According to a collision-limit estimate on PBE0-D3(BJ), the gas-phase reaction TaCpCl4 → TaCl4 + Cp (remark: not checked against measurements) has a log10 of the upper limit to the high-pressure-limit rate constant (s⁻¹) at 200 °C of -8.6, a log10 of the upper limit to the high-pressure-limit rate constant (s⁻¹) at 300 °C of -3.4 and a log10 of the upper limit to the high-pressure-limit rate constant (s⁻¹) at 400 °C of 0.3.
At the a collision-limit estimate on PBE0-D3(BJ) level, the gas-phase reaction ZnMe(GeH3) → ZnMe + GeH3 (remark: not checked against measurements) shows a log10 of the upper limit to the high-pressure-limit rate constant (s⁻¹) at 200 °C of -12.8, a log10 of the upper limit to the high-pressure-limit rate constant (s⁻¹) at 300 °C of -7.6 and a log10 of the upper limit to the high-pressure-limit rate constant (s⁻¹) at 400 °C of -3.8.
According to a collision-limit estimate on PBE0-D3(BJ), the gas-phase reaction MoCl(NMe2)4 → Mo(NMe2)4 + Cl (remark: not checked against measurements; the functionals disagree widely) has a log10 of the upper limit to the high-pressure-limit rate constant (s⁻¹) at 200 °C of -16.7, a log10 of the upper limit to the high-pressure-limit rate constant (s⁻¹) at 300 °C of -11.1 and a log10 of the upper limit to the high-pressure-limit rate constant (s⁻¹) at 400 °C of -7.1.
According to a collision-limit estimate on ωB97M-V//PBE0-D3(BJ), the gas-phase reaction CuI2 → CuI + I (remark: not checked against measurements; spin-orbit coupling is treated only roughly) has a log10 of the upper limit to the high-pressure-limit rate constant (s⁻¹) at 200 °C of 0.8, a log10 of the upper limit to the high-pressure-limit rate constant (s⁻¹) at 300 °C of 3.5 and a log10 of the upper limit to the high-pressure-limit rate constant (s⁻¹) at 400 °C of 5.4.
At the a collision-limit estimate on ωB97M-V//PBE0-D3(BJ) level, the gas-phase reaction GeF3Cl → GeF2Cl + F (remark: not checked against measurements) shows a log10 of the upper limit to the high-pressure-limit rate constant (s⁻¹) at 200 °C of -37.7, a log10 of the upper limit to the high-pressure-limit rate constant (s⁻¹) at 300 °C of -28.0 and a log10 of the upper limit to the high-pressure-limit rate constant (s⁻¹) at 400 °C of -21.2.
At the a collision-limit estimate on PBE0-D3(BJ) level, the gas-phase reaction GaH3(PMe3) → GaH3 + PMe3 (remark: not checked against measurements) shows a log10 of the upper limit to the high-pressure-limit rate constant (s⁻¹) at 200 °C of 5.1, a log10 of the upper limit to the high-pressure-limit rate constant (s⁻¹) at 300 °C of 7.2 and a log10 of the upper limit to the high-pressure-limit rate constant (s⁻¹) at 400 °C of 8.6.
According to a collision-limit estimate on PBE0-D3(BJ), the gas-phase reaction LaCl → La + Cl (remark: not checked against measurements; a ground state's spin is unsure; spin-orbit coupling is treated only roughly) has a log10 of the upper limit to the high-pressure-limit rate constant (s⁻¹) at 200 °C of -40.7, a log10 of the upper limit to the high-pressure-limit rate constant (s⁻¹) at 300 °C of -31.1 and a log10 of the upper limit to the high-pressure-limit rate constant (s⁻¹) at 400 °C of -24.3.
At the a collision-limit estimate on r2SCAN-D4//PBE0-D3(BJ) level, the gas-phase reaction ZrEt(NMe2)3 → ZrEt(NMe2)2 + NMe2 (remark: not checked against measurements) shows a log10 of the upper limit to the high-pressure-limit rate constant (s⁻¹) at 200 °C of -18.8, a log10 of the upper limit to the high-pressure-limit rate constant (s⁻¹) at 300 °C of -12.1 and a log10 of the upper limit to the high-pressure-limit rate constant (s⁻¹) at 400 °C of -7.3.
At the a collision-limit estimate on CCSD(T)//PBE0-D3(BJ) level, the gas-phase reaction ScCp2(nPr) → ScCp2 + nPr (remark: not checked against measurements) shows a log10 of the upper limit to the high-pressure-limit rate constant (s⁻¹) at 200 °C of -8.4, a log10 of the upper limit to the high-pressure-limit rate constant (s⁻¹) at 300 °C of -3.3 and a log10 of the upper limit to the high-pressure-limit rate constant (s⁻¹) at 400 °C of 0.2.
According to a collision-limit estimate on r2SCAN-D4//PBE0-D3(BJ), the gas-phase reaction P(NHMe)3 → P(NHMe)2 + NHMe (remark: not checked against measurements) has a log10 of the upper limit to the high-pressure-limit rate constant (s⁻¹) at 200 °C of -12.4, a log10 of the upper limit to the high-pressure-limit rate constant (s⁻¹) at 300 °C of -6.8 and a log10 of the upper limit to the high-pressure-limit rate constant (s⁻¹) at 400 °C of -2.9.
At the a collision-limit estimate on ωB97M-V//PBE0-D3(BJ) level, the gas-phase reaction Ta(SiH3)F4 → TaF4 + SiH3 (remark: not checked against measurements) shows a log10 of the upper limit to the high-pressure-limit rate constant (s⁻¹) at 200 °C of -6.3, a log10 of the upper limit to the high-pressure-limit rate constant (s⁻¹) at 300 °C of -2.0 and a log10 of the upper limit to the high-pressure-limit rate constant (s⁻¹) at 400 °C of 1.0.
At the a collision-limit estimate on ωB97M-V//PBE0-D3(BJ) level, the gas-phase reaction Co(MeCp)(CO)2 → Co(MeCp)(CO) + CO (remark: not checked against measurements; unsure, as CCSD(T) disagrees) shows a log10 of the upper limit to the high-pressure-limit rate constant (s⁻¹) at 200 °C of 6.0, a log10 of the upper limit to the high-pressure-limit rate constant (s⁻¹) at 300 °C of 8.2 and a log10 of the upper limit to the high-pressure-limit rate constant (s⁻¹) at 400 °C of 9.8.
According to a collision-limit estimate on CCSD(T)//PBE0-D3(BJ), the gas-phase reaction GaH2(NCO) → GaH2 + NCO (remark: not checked against measurements) has a log10 of the upper limit to the high-pressure-limit rate constant (s⁻¹) at 200 °C of -31.8, a log10 of the upper limit to the high-pressure-limit rate constant (s⁻¹) at 300 °C of -23.2 and a log10 of the upper limit to the high-pressure-limit rate constant (s⁻¹) at 400 °C of -17.1.
According to a collision-limit estimate on r2SCAN-D4//PBE0-D3(BJ), the gas-phase reaction InMe3(OH2) → InMe3 + H2O (remark: not checked against measurements) has a log10 of the upper limit to the high-pressure-limit rate constant (s⁻¹) at 200 °C of 11.8, a log10 of the upper limit to the high-pressure-limit rate constant (s⁻¹) at 300 °C of 12.6 and a log10 of the upper limit to the high-pressure-limit rate constant (s⁻¹) at 400 °C of 13.1.
According to a collision-limit estimate on PBE0-D3(BJ), the gas-phase reaction BiH2(iBu) → BiH2 + iBu (remark: not checked against measurements) has a log10 of the upper limit to the high-pressure-limit rate constant (s⁻¹) at 200 °C of -2.1, a log10 of the upper limit to the high-pressure-limit rate constant (s⁻¹) at 300 °C of 1.5 and a log10 of the upper limit to the high-pressure-limit rate constant (s⁻¹) at 400 °C of 4.1.
According to a collision-limit estimate on r2SCAN-D4//PBE0-D3(BJ), the gas-phase reaction InMe2I → InMeI + Me (remark: not checked against measurements) has a log10 of the upper limit to the high-pressure-limit rate constant (s⁻¹) at 200 °C of -7.1, a log10 of the upper limit to the high-pressure-limit rate constant (s⁻¹) at 300 °C of -2.6 and a log10 of the upper limit to the high-pressure-limit rate constant (s⁻¹) at 400 °C of 0.5.
According to a collision-limit estimate on ωB97M(2)//PBE0-D3(BJ), the gas-phase reaction Zn(SiH3)2 → Zn(SiH3) + SiH3 (remark: not checked against measurements) has a log10 of the upper limit to the high-pressure-limit rate constant (s⁻¹) at 200 °C of -12.5, a log10 of the upper limit to the high-pressure-limit rate constant (s⁻¹) at 300 °C of -7.1 and a log10 of the upper limit to the high-pressure-limit rate constant (s⁻¹) at 400 °C of -3.3.
According to a collision-limit estimate on ωB97M-V//PBE0-D3(BJ), the gas-phase reaction W(CO)5(py) → W(CO)5 + pyridine (py: pyridine) (remark: not checked against measurements) has a log10 of the upper limit to the high-pressure-limit rate constant (s⁻¹) at 200 °C of 1.8, a log10 of the upper limit to the high-pressure-limit rate constant (s⁻¹) at 300 °C of 4.8 and a log10 of the upper limit to the high-pressure-limit rate constant (s⁻¹) at 400 °C of 6.9.
According to a collision-limit estimate on r2SCAN-D4//PBE0-D3(BJ), the gas-phase reaction As(vinyl)3 → As(vinyl)2 + vinyl (remark: not checked against measurements) has a log10 of the upper limit to the high-pressure-limit rate constant (s⁻¹) at 200 °C of -8.4, a log10 of the upper limit to the high-pressure-limit rate constant (s⁻¹) at 300 °C of -3.6 and a log10 of the upper limit to the high-pressure-limit rate constant (s⁻¹) at 400 °C of -0.3.
At the a collision-limit estimate on PBE0-D3(BJ) level, the gas-phase reaction Al(NMe2)2(OH) → Al(NMe2)(OH) + NMe2 (remark: not checked against measurements) shows a log10 of the upper limit to the high-pressure-limit rate constant (s⁻¹) at 200 °C of -19.6, a log10 of the upper limit to the high-pressure-limit rate constant (s⁻¹) at 300 °C of -12.7 and a log10 of the upper limit to the high-pressure-limit rate constant (s⁻¹) at 400 °C of -8.0.
At the a collision-limit estimate on CCSD(T)//PBE0-D3(BJ) level, the gas-phase reaction [La(NHMe)3]2 → 2 La(NHMe)3 (remark: not checked against measurements) shows a log10 of the upper limit to the high-pressure-limit rate constant (s⁻¹) at 200 °C of -5.3, a log10 of the upper limit to the high-pressure-limit rate constant (s⁻¹) at 300 °C of -1.2 and a log10 of the upper limit to the high-pressure-limit rate constant (s⁻¹) at 400 °C of 1.7.
According to a collision-limit estimate on ωB97M(2)//PBE0-D3(BJ), the gas-phase reaction Mo(iPr)F5 → MoF5 + iPr (remark: not checked against measurements) has a log10 of the upper limit to the high-pressure-limit rate constant (s⁻¹) at 200 °C of 7.8, a log10 of the upper limit to the high-pressure-limit rate constant (s⁻¹) at 300 °C of 9.9 and a log10 of the upper limit to the high-pressure-limit rate constant (s⁻¹) at 400 °C of 11.4.
At the a collision-limit estimate on CCSD(T)//PBE0-D3(BJ) level, the gas-phase reaction Sb(NEt2)3 → Sb(NEt2)2 + NEt2 (remark: not checked against measurements) shows a log10 of the upper limit to the high-pressure-limit rate constant (s⁻¹) at 200 °C of -4.8, a log10 of the upper limit to the high-pressure-limit rate constant (s⁻¹) at 300 °C of -0.3 and a log10 of the upper limit to the high-pressure-limit rate constant (s⁻¹) at 400 °C of 2.9.
At the a collision-limit estimate on PBE0-D3(BJ) level, the gas-phase reaction AlF3(NCMe) → AlF3 + MeCN (NCMe: acetonitrile) (remark: not checked against measurements) shows a log10 of the upper limit to the high-pressure-limit rate constant (s⁻¹) at 200 °C of 2.6, a log10 of the upper limit to the high-pressure-limit rate constant (s⁻¹) at 300 °C of 5.1 and a log10 of the upper limit to the high-pressure-limit rate constant (s⁻¹) at 400 °C of 6.9.